Simulation summary

SOGGA gives Ti₂ZnO (P2₁/m, No. 11) an average DOS within approximately ±0.4 eV of the Fermi level of 0.693 states/eV per atom.

rev-vdW-DF2 gives TiHfZrTaSe8 (Cm) an average DOS within approximately ±0.4 eV of the Fermi level of 0.370 states/eV per atom and a mixing energy relative to TiHf₂TaSe₈ and TiZr₂TaSe₈ in the C2/m structure of -0.239 meV per atom.

r2SCAN gives CuIn₄MnSe₈ (R3m, No. 160) an average DOS within approximately ±0.4 eV of the Fermi level of 0.189 states/eV per atom, a spin polarisation of the electronic states near the Fermi level of 75.81 % and a largest atomic spin magnetic moment of 4.205 μB.

HISS predicts that TaMoN (P4/nmm, No. 129) has an average DOS within approximately ±0.4 eV of the Fermi level of 0.199 states/eV per atom.

vdW-DF-C09 gives a neutral Rh vacancy (site 2 of 4) in Sc3Rh7P4 (C2/m) (28-atom cell) (remark: doubtful: the average over energy may be far from the value at the Fermi level itself, and can even change the other way) an average DOS within approximately ±0.4 eV of the Fermi level of 0.548 states/eV per atom.

HSE06 gives a neutral missing F atom (site 3 of 3) in K₃Cu₂F₇ (I4/mmm, No. 139) (24-atom cell) an average DOS within approximately ±0.4 eV of the Fermi level of 0.087 states/eV per atom, a spin polarisation of the electronic states near the Fermi level of -100 %, a net μ_spin per cell of 3 μB and a largest atomic spin magnetic moment of 0.701 μB.

r2SCAN+D3(BJ)-ATM gives vanadium-site Cd in D022 VAl₃ (I4/mmm, No. 139) (1 in 9) an average DOS within approximately ±0.4 eV of the Fermi level of 0.289 states/eV per atom.

HSE06 gives TaMo₃Ge₇Si (Pm, No. 6) an average DOS within approximately ±0.4 eV of the Fermi level of 0.175 states/eV per atom.

LDA gives SrPdAuGa₂ (Cmme, No. 67) an average DOS within approximately ±0.4 eV of the Fermi level of 0.490 states/eV per atom.

PBEsol predicts that CoAg₃Ti₂Al₂ (C222, No. 21) has an average DOS within approximately ±0.4 eV of the Fermi level of 0.674 states/eV per atom.

PBEsol predicts that Co substituting for Fe in FePt6Cu (P4/mmm) (1 in 4) has an average DOS within approximately ±0.4 eV of the Fermi level of 0.932 states/eV per atom, a spin polarisation of the electronic states near the Fermi level of -13.83 %, a net μ_spin per cell of 14.91 μB and a largest atomic spin magnetic moment of 3.201 μB.

PBEsol gives Se substituting for S in LaYPS (R3m) (1 in 7) an average DOS within approximately ±0.4 eV of the Fermi level of 0.351 states/eV per atom.

r2SCAN gives Sc₃Hf₂ZrIr₆ (Cmmm, No. 65) an average DOS within approximately ±0.4 eV of the Fermi level of 0.507 states/eV per atom and a mixing energy relative to ScHfIr₂ and ScZrIr₂ in the P4/mmm structure of 1.735 meV per atom.

PBEsol predicts that a neutral missing C atom (site 1 of 2) in Hf₄C₃O (Cmmm, No. 65) (32-atom cell) has an average DOS within approximately ±0.4 eV of the Fermi level of 0.272 states/eV per atom.

r2SCAN predicts that a neutral missing vanadium atom in V₂AlN (P6₃/mmc, No. 194) (32-atom cell) has an average DOS within approximately ±0.4 eV of the Fermi level of 0.604 states/eV per atom.

PBEsol predicts that a neutral missing Te atom in Zr₇Te (Fm3̄m, No. 225) (32-atom cell) has an average DOS within approximately ±0.4 eV of the Fermi level of 1.282 states/eV per atom.